Si2N2O (space group Cmc21), (010) surface, 8.3 Å film by GGA-PBEsol → ionization potential (IP) 6.59 eV
bcc Fe (space group Im-3m), (111) surface, 8.9 Å film by PBE+rVV10L → calculated electronic band gap 0.00 eV; vs expt.: bulk Fe (Im-3m): band gap 0 eV (a metal, no gap)
monoclinic ordered Mg0.25Zn0.75GeO3 (space group C2) by GGA-PBE → formation energy per atom -1.70 eV per atom
Y6FeCu3 (space group P-6) by MACE-MPA-0 (machine-learned potential) → formation energy per atom -0.06 eV per atom